crystal; case; method; remark; result
α-quartz SiO2(0001) with 9.7 geminal silanols per nm², then modified (added HF: 0.7 per nm²); recoil ejection of F from the surface, kick along the outward normal to the F atom, which has 1 F-Si bond to the surface and lies 2.44 Å below the highest atom, 1.44 nm² cell at 0 K; r2SCAN molecular dynamics; not checked against measurements; outward E_kin of F after escape (estimate for 10.22 eV recoil) 0.21 eV
Si(100)-(2×1) surface with one OH and one H per dimer (all OH on one side of the dimer row) after substitution of F for OH at 1.7 sites/nm²; recoil ejection of F from the surface, F knocked outward at 0° to the surface normal, starting 0.66 Å below the highest atom, 1 F-Si bond to the substrate, 1.18 nm² supercell at 0 K; r2SCAN molecular dynamics; not checked against measurements; "outward E_kin of F after escape (estimate for 6.878 eV recoil) 0.17 eV; outward E_kin of F after escape (estimate for 8.41 eV recoil) 2.00 eV"